{"formula": "MoReS4", "sg": "#6", "xc": "PET-OMat-S+D3(BJ) (machine-learned potential)", "remark": "without LO-TO splitting", "top zone-centre optical mode [cm^-1]": 427}
{"formula": "VB3", "sg": "C2/m", "xc": "DFT (PBEsol)", "remark": "without LO-TO splitting", "top zone-centre optical mode [cm^-1]": 908}
{"formula": "VWGe4", "sg": "P4/mmm", "xc": "SevenNet-l3i5 (machine-learned potential)", "remark": "without LO-TO splitting", "top zone-centre optical mode [cm^-1]": 331}
{"formula": "Fe2IrAl3", "sg": "#123", "xc": "MACE-MPA-0 (machine-learned potential)", "remark": "without LO-TO splitting", "top zone-centre optical mode [cm^-1]": 327}
{"formula": "Zr2Ta2WC5", "sg": "#12", "xc": "PET-MAD-S 1.6 (machine-learned potential)", "remark": "without LO-TO splitting", "top zone-centre optical mode [cm^-1]": 633}
{"formula": "TiMo2Ga2", "sg": "P4/mbm", "xc": "DFT (PBEsol)", "remark": "without LO-TO splitting", "top zone-centre optical mode [cm^-1]": 332}
{"formula": "Ta2NbGa2", "sg": "#127", "xc": "DFT (PBEsol)", "remark": "without LO-TO splitting", "top zone-centre optical mode [cm^-1]": 310}
{"formula": "MgHfNiCu", "sg": "#216", "xc": "DFT (PBEsol)", "remark": "without LO-TO splitting", "top zone-centre optical mode [cm^-1]": 292}
{"formula": "MoFe2Pt3", "sg": "P4/mmm", "xc": "r2SCAN meta-GGA", "remark": "without LO-TO splitting", "top zone-centre optical mode [cm^-1]": 252}
{"formula": "TiNbSi4", "sg": "C2/m", "xc": "MACE-MPA-0 (machine-learned potential)", "remark": "without LO-TO splitting", "top zone-centre optical mode [cm^-1]": 396}
{"formula": "InGaTe", "sg": "#156", "xc": "DFT (PBEsol)", "remark": "without LO-TO splitting", "top zone-centre optical mode [cm^-1]": 138}
{"formula": "Ta4Nb3", "sg": "#166", "xc": "PET-OMAD-S (machine-learned potential)", "remark": "without LO-TO splitting", "top zone-centre optical mode [cm^-1]": 183}
{"formula": "ordered Hf0.25Zr0.5Ti0.25N", "sg": "#187", "xc": "MACE-MPA-0 (machine-learned potential)", "remark": "without LO-TO splitting", "top zone-centre optical mode [cm^-1]": 598}
{"formula": "Ag2Cr2SnS6", "sg": "#12", "xc": "MACE-MPA-0 (machine-learned potential)", "remark": "without LO-TO splitting", "top zone-centre optical mode [cm^-1]": 346}
{"formula": "Pd7In", "sg": "I4/mmm", "xc": "MACE-MPA-0 (machine-learned potential)", "remark": "without LO-TO splitting", "top zone-centre optical mode [cm^-1]": 192}
{"formula": "FeRhCu2", "sg": "#119", "xc": "DFT (PBEsol)", "remark": "without LO-TO splitting", "top zone-centre optical mode [cm^-1]": 254}
{"formula": "LaYPd2In4", "sg": "Amm2", "xc": "DFT (PBEsol)", "remark": "without LO-TO splitting", "top zone-centre optical mode [cm^-1]": 169}
{"formula": "Ti4InGeC2", "sg": "#187", "xc": "SevenNet-0 (machine-learned potential)", "remark": "without LO-TO splitting", "top zone-centre optical mode [cm^-1]": 519}
{"formula": "Nb6Mo5Al", "sg": "#71", "xc": "PET-MAD-S 1.6 (machine-learned potential)", "remark": "without LO-TO splitting", "top zone-centre optical mode [cm^-1]": 304}
{"formula": "Na2TiNi2S4", "sg": "#12", "xc": "SevenNet-0 (machine-learned potential)", "remark": "without LO-TO splitting", "top zone-centre optical mode [cm^-1]": 305}
{"formula": "AsSBr", "sg": "P21/m", "xc": "rVV10", "remark": "without LO-TO splitting", "top zone-centre optical mode [cm^-1]": 310}
{"formula": "Mn2PAs", "sg": "Pmn21", "xc": "DFT (PBEsol)", "remark": "without LO-TO splitting", "top zone-centre optical mode [cm^-1]": 408}
{"formula": "Hf4NbN5", "sg": "#87", "xc": "DFT (PBEsol)", "remark": "without LO-TO splitting", "top zone-centre optical mode [cm^-1]": 568}
{"formula": "MgSc3Ir2", "sg": "#123", "xc": "PET-MAD-S 1.6 (machine-learned potential)", "remark": "without LO-TO splitting", "top zone-centre optical mode [cm^-1]": 313}
{"formula": "Cs3PtO4", "sg": "I4/mmm", "xc": "MACE-MPA-0 (machine-learned potential)", "remark": "without LO-TO splitting", "top zone-centre optical mode [cm^-1]": 700}
{"formula": "Ba3Sr3Ca", "sg": "P63/m", "xc": "PET-OMat-S (machine-learned potential)", "remark": "without LO-TO splitting", "top zone-centre optical mode [cm^-1]": 99}
{"formula": "Ti3AsSe3", "sg": "#176", "xc": "PET-OMat-S (machine-learned potential)", "remark": "without LO-TO splitting", "top zone-centre optical mode [cm^-1]": 306}
{"formula": "Zr5Ru", "sg": "P4/mmm", "xc": "DFT (PBEsol)", "remark": "without LO-TO splitting", "top zone-centre optical mode [cm^-1]": 220}
{"formula": "TiCo3Al2", "sg": "#123", "xc": "MACE-MPA-0 (machine-learned potential)", "remark": "without LO-TO splitting", "top zone-centre optical mode [cm^-1]": 365}
{"formula": "V5Cr4Zn", "sg": "#123", "xc": "MACE-MPA-0 (machine-learned potential)", "remark": "without LO-TO splitting", "top zone-centre optical mode [cm^-1]": 313}
{"formula": "Rb2MgFeH6", "sg": "P-3m1", "xc": "MACE-MPA-0+D3(BJ) (machine-learned potential)", "remark": "without LO-TO splitting", "top zone-centre optical mode [cm^-1]": 1525}
{"formula": "Sc4Ru3Fe", "sg": "#139", "xc": "DFT (PBEsol)", "remark": "without LO-TO splitting", "top zone-centre optical mode [cm^-1]": 290}